{"compound": "Heusler Ni2ZrGa", "space_group": "Fm-3m", "system": "(311) facet, non-spin-polarized", "method": "GGA-PBEsol", "surface energy σ [J m-2]": 2.08}
{"compound": "spinel CdAl2O4", "space_group": "Fd-3m", "system": "(100) facet, another termination", "method": "r²SCAN", "remark": "may be polar", "surface energy σ [J m-2]": 1.84}
{"compound": "Ba3SrTi4O12", "space_group": "I4mm", "system": "(211) facet", "method": "r²SCAN", "remark": "may be polar", "surface energy σ [J m-2]": 2.02}
{"compound": "Mg7Tl5", "space_group": "Cmmm", "system": "(112) facet", "method": "r²SCAN", "surface energy σ [J m-2]": 0.50}
{"compound": "GaZr6N3", "space_group": "P21/m", "system": "(100) surface", "method": "r²SCAN", "surface energy σ [J m-2]": 1.76}
{"compound": "SrGaSiH", "space_group": "P3m1", "system": "(01-11) facet", "method": "r²SCAN", "remark": "may be polar", "surface energy σ [J m-2]": 1.05}
{"compound": "TaNb6Ga", "space_group": "Pm-3", "system": "(210) facet", "method": "r²SCAN", "surface energy σ [J m-2]": 2.41}
{"compound": "Zr9O2N4", "space_group": "C2/m", "system": "(001) facet", "method": "r²SCAN", "surface energy σ [J m-2]": 1.90}
{"compound": "Sb5Se8", "space_group": "F-43m", "system": "(111) facet", "method": "r²SCAN+rVV10", "surface energy σ [J m-2]": 0.24}
{"compound": "RbPt5Ge2", "space_group": "Immm", "system": "(110) facet", "method": "r²SCAN", "surface energy σ [J m-2]": 0.78}
{"compound": "CaCu2O2", "space_group": "I4_1/amd", "system": "(100) facet", "method": "r²SCAN+U+rVV10", "surface energy σ [J m-2]": 0.91}
{"compound": "Ba7Cr(O2)8", "space_group": "Cm", "system": "(11-1) facet", "method": "r²SCAN", "remark": "may be polar", "surface energy σ [J m-2]": 0.39}